{"compound": "Cu₂OTi₃", "space_group": "P4₁32", "method": "r2SCAN", "cell parameter a [angstrom]": 6.690, "ρ [g/cm3]": 6.359, "average nearest-neighbor distance [angstrom]": 2.218, "shortest nearest-neighbor distance [angstrom]": 2.089}
{"compound": "WTlOBr4", "space_group": "P-1", "system": "N substituting for O, 1 in 4", "method": "r2SCAN+rVV10", "cell parameter a [angstrom]": 3.812, "b-axis lattice constant [angstrom]": 6.762, "c [angstrom]": 7.722, "⟨d⟩ from the doped site to its 2 NNs [angstrom]": 1.836, "relative change in volume per atom [%]": 0.231}